compound, symmetry, case, theory, result
InGa₅P₅Sb, P3m1, "+2.4% biaxial strain parallel to (0001), zero out-of-plane strain", r2SCAN, "energy relative to the unstrained cell 14.13 meV/atom; mean in-plane stress, positive in tension 3.965 GPa"
Sr₂CaCu, P4mm, -, r2SCAN+rVV10, volume 36.2 Å³ per atom